{"compound": "rutile germania", "system": "substitutional ruthenium on the germanium site, charge 0, spin 1, about D2h symmetry, nucleus: O with 2 Ge at 1.86 to 1.90 Å and 1 Ru at 1.95 Å, 1.95 Å from the atom with the most spin, mean of 4 alike", "method": "HSE06", "¹⁷O isotropic hyperfine coupling constant [MHz]": -3.28, "electron–nuclear dipolar coupling constant T for ¹⁷O (A∥ = A_iso + 2T) [MHz]": -7.21, "¹⁷O CQ [MHz]": 6.54, "nuclear quadrupole coupling asymmetry η": 0.27, "site spin magnetisation (Voronoi-cell integration) [electrons]": 0.075, "s-orbital spin population in the atom's PAW sphere [electrons]": 0.001}
{"compound": "monoclinic zirconium dioxide", "space_group": "P21/c, monoclinic", "system": "hydrogen–chlorine defect pair (H_{i}–Cl_{O}), charge -1, spin 1/2, on the O site with 3 Zr at a mean 2.09 Å, about C1 symmetry, nucleus: O with 4 Zr at 2.14 to 2.23 Å, 2.17 Å from the atom with the most spin", "method": "r2SCAN on HSE06 geometries", "remark": "in a test radical the isotropic part was over 25% off the all-electron value", "¹⁷O isotropic hyperfine coupling constant [MHz]": -1.46, "electron–nuclear dipolar coupling constant T for ¹⁷O (A∥ = A_iso + 2T) [MHz]": -2.63}
{"compound": "α-aluminum oxide", "space_group": "R-3c, rhombohedral", "system": "zirconium–zinc defect pair (Zr_{Al}–Zn_{Al}), charge -1, spin 1/2, about C1 symmetry, nucleus: O with 3 Al at 1.81 to 1.94 Å and 1 Zr at 2.10 Å, 2.1 Å from the atom with the most spin", "method": "r2SCAN on HSE06 geometries", "remark": "in a test radical the isotropic part was over 25% off the all-electron value", "¹⁷O isotropic hyperfine coupling constant [MHz]": -4.33, "electron–nuclear dipolar coupling constant T for ¹⁷O (A∥ = A_iso + 2T) [MHz]": -5.64}
{"compound": "HZO", "space_group": "Pc, monoclinic", "system": "substitutional chromium on the hafnium site, polar orthorhombic phase, Hf and Zr in alternate (001) planes, charge -2, spin 2, about C1 symmetry, nucleus: O with 1 Hf at 2.01 Å, 1 Cr at 2.09 Å and 1 Zr at 2.11 Å, 2.09 Å from the atom with the most spin", "method": "PBEsol on HSE06 geometries", "¹⁷O isotropic hyperfine coupling constant [MHz]": 1.59, "electron–nuclear dipolar coupling constant T for ¹⁷O (A∥ = A_iso + 2T) [MHz]": 0.65, "¹⁷O CQ [MHz]": 1.64, "site spin magnetisation (Voronoi-cell integration) [electrons]": 0.026}
{"compound": "gallium(III) arsenide", "system": "oxygen–arsenic defect pair (O_{As}–As_{Ga}), charge 0, spin 1/2, about C3v symmetry, nucleus: O with 3 Ga at 1.98 Å, part of the defect, 3.11 Å from the atom with the most spin", "method": "DD-PBE0 on HSE06 geometries", "remark": "this charge is never the stable one; the cell is far too small for this state", "¹⁷O isotropic hyperfine coupling constant [MHz]": -158, "electron–nuclear dipolar coupling constant T for ¹⁷O (A∥ = A_iso + 2T) [MHz]": -1.57, "¹⁷O CQ [MHz]": 7.78, "site spin magnetisation (Voronoi-cell integration) [electrons]": 0.039}
{"compound": "cubic Y2O3", "space_group": "Ia-3", "system": "F on O's site next to N on O's site, charge +1, spin 1/2, about C1 symmetry, nucleus: O with 4 Y at 2.26 to 2.35 Å, 3.02 Å from the atom with the most spin", "method": "PBEsol on HSE06 geometries", "¹⁷O isotropic hyperfine coupling constant [MHz]": -9.02, "electron–nuclear dipolar coupling constant T for ¹⁷O (A∥ = A_iso + 2T) [MHz]": -7.94, "¹⁷O CQ [MHz]": 0.84, "site spin magnetisation (Voronoi-cell integration) [electrons]": 0.051}
{"compound": "magnesia", "system": "substitutional cobalt on the magnesium site, charge +2, spin 1/2, about D3d symmetry, nucleus: O with 6 Mg at 2.09 to 2.12 Å, 3.62 Å from the atom with the most spin, mean of 2 alike", "method": "r2SCAN on HSE06 geometries", "remark": "in a test radical the isotropic part was over 25% off the all-electron value", "¹⁷O isotropic hyperfine coupling constant [MHz]": -2.36, "electron–nuclear dipolar coupling constant T for ¹⁷O (A∥ = A_iso + 2T) [MHz]": -1.52}
{"compound": "monoclinic gallium(III) oxide", "system": "oxygen–tin defect pair (O_{i}–Sn_{Ga}), charge 0, spin 1/2, on the Ga site with 6 O at a mean 2.00 Å, about C1 symmetry, nucleus: O with 2 Ga at 2.01 to 2.22 Å, 2 O at 2.11 to 2.15 Å and 1 Sn at 2.20 Å, part of the defect and with the most spin", "method": "PBEsol on HSE06 geometries", "remark": "this charge is never the stable one", "¹⁷O isotropic hyperfine coupling constant [MHz]": -22.4, "electron–nuclear dipolar coupling constant T for ¹⁷O (A∥ = A_iso + 2T) [MHz]": -91.1, "¹⁷O CQ [MHz]": -7.23, "site spin magnetisation (Voronoi-cell integration) [electrons]": 0.550}
{"compound": "monoclinic hafnia", "system": "tin–tin defect pair (Sn_{Hf}–Sn_{Hf}), charge +1, spin 1/2, about C1 symmetry, nucleus: O with 1 Sn at 2.17 Å and 2 Hf at 2.18 to 2.24 Å, with the most spin", "method": "DD-PBE0 on HSE06 geometries", "¹⁷O isotropic hyperfine coupling constant [MHz]": -44.1, "electron–nuclear dipolar coupling constant T for ¹⁷O (A∥ = A_iso + 2T) [MHz]": -116, "¹⁷O CQ [MHz]": -12.6, "site spin magnetisation (Voronoi-cell integration) [electrons]": 0.775}
{"compound": "hexagonal lanthana", "space_group": "P-3m1, trigonal", "system": "strontium–silicon defect pair (Sr_{La}–Si_{La}), charge +1, spin 1/2, about C1 symmetry, nucleus: O with 5 La at 2.61 to 2.81 Å and 3 O at 2.80 to 2.98 Å, with the most spin", "method": "PBEsol on HSE06 geometries", "remark": "a lower, rearranged state exists", "¹⁷O isotropic hyperfine coupling constant [MHz]": -23.4, "electron–nuclear dipolar coupling constant T for ¹⁷O (A∥ = A_iso + 2T) [MHz]": -86.7, "¹⁷O CQ [MHz]": -9.93, "site spin magnetisation (Voronoi-cell integration) [electrons]": 0.612}
{"compound": "anatase titania", "system": "substitutional vanadium on the titanium site, charge 0, spin 1/2, about Cs symmetry, nucleus: O with 2 Ti at 1.91 to 1.96 Å and 1 V at 2.00 Å, 2.0 Å from the atom with the most spin", "method": "r2SCAN on HSE06 geometries", "remark": "in a test radical the isotropic part was over 25% off the all-electron value", "¹⁷O isotropic hyperfine coupling constant [MHz]": 2.92, "electron–nuclear dipolar coupling constant T for ¹⁷O (A∥ = A_iso + 2T) [MHz]": -0.83}
{"compound": "α-quartz silicon dioxide", "space_group": "P3221, trigonal", "system": "iridium in an interstitial position, charge 0, spin 1/2, about C1 symmetry, nucleus: O with 2 Si at 1.61 to 1.62 Å, 3.37 Å from the atom with the most spin", "method": "DD-PBE0 on HSE06 geometries", "¹⁷O isotropic hyperfine coupling constant [MHz]": -2.99, "electron–nuclear dipolar coupling constant T for ¹⁷O (A∥ = A_iso + 2T) [MHz]": -1.22, "¹⁷O CQ [MHz]": -5.57, "site spin magnetisation (Voronoi-cell integration) [electrons]": 0.011}